the Sb_Si defect 2.6 Å beneath the Si/Ti-terminated (0001) surface of Ti5Si3 was studied in rev-vdW-DF2 (remark: this method missed its lab check on pure metals), where its reaction energy of Sb-for-Si substitution by SbH3 gas, with 3/2 H2(g) and solid Si as by-products equals -0.50 eV and its ΔE_seg (this site minus the equivalent site at 5.1 Å depth) equals -0.03 eV. one F atom in Ru(10-11) (substitutional site, top surface layer) (F shifts off the site during geometry optimization) was studied in rev-vdW-DF2 (remark: this method missed its lab check on pure metals), where its substitution energy ΔE_sub (F source: HF gas minus 0.5 H2, Ru sink: solid Ru) equals 0.19 eV and its ΔE_seg (this site minus the equivalent site at 4.4 Å depth) equals -4.27 eV. Within rev-vdW-DF2, Sb_Ti in the outermost plane of the mixed Si/Ti-terminated C54-TiSi2(131) surface (indexed with a < b < c) (remark: this method missed its lab check on pure metals; metastable, as the impurity lies lower away from the site) is found to have a reaction energy of Sb-for-Ti substitution by SbH3 gas, with 3/2 H2(g) and solid Ti as by-products of -0.28 eV and a ΔE_seg (this site minus the equivalent site at 4.6 Å depth) of -3.35 eV. Within RPBE on rescaled rev-vdW-DF2 geometries, Pd in place of one Al atom 4.1 Å below the Al/Co-terminated CoAl(110) surface (remark: the same calculation in rev-vdW-DF2 missed its lab check on pure metals) is found to have an energy to replace one aluminum atom with palladium using the elemental solids as reservoirs of 2.03 eV.